DFT results

SnSi3 [R3m] was studied in DFT (PBE), where its calculated energy band gap equals 0.19 eV.